ZnPbCdMgSe4 (I-4) by PBEsol => formation energy from the elements -0.65 eV/atom
AlIrOsHf (F-43m) by B3LYP => calculated VBM–CBM gap 1.23 eV
RuSrBa2Se6 (I4/m) by HSE06 => magnetization M 0.00 μB/atom
NaBiHf2O6 (Imm2), -2% uniaxial strain along [001] by vdW-DF3-opt1 => calculated E_g (direct) 3.210 eV
Al3NAs2 (I-4m2), at 16 GPa by WC => mean atomic volume 15.5 Å³/atom
PbAg2SeTe2 (Cmc21) by BEEF-vdW (remark: doubtful: it includes the strain energy of another functional's geometry) => formation energy from the elements -0.06 eV/atom
Ca2Au3Ga (Pmm2) by PBEsol => ρ_calc 9.591 g cm⁻³, average nearest-neighbor distance 2.759 Å, length of lattice vector a 3.512 Å, length of lattice vector b 4.558 Å, length of lattice vector c 8.011 Å, Ca-site bond length averaged over the 12 nearest neighbours 3.185 Å
CdAu2Al (P4/mmm) by r²SCAN => mean atomic volume 17.4 Å³/atom